crystal; space group; theory; result
Li₂MnHP₂O₈; P2₁; HSE06; theoretical least direct gap 3.42 eV
Ir₆TaTi₅; Immm; r²SCAN; volume 15.0 Å³/atom
Cs11RbO3; Pmn21; r2SCAN+rVV10; bulk modulus 2 GPa
SrUO₈Te₂; C2/m; r2SCAN+rVV10; "effective density of valence states at 300 K 1.5e+20 per cm³; distance to the next valence band 0.32 eV"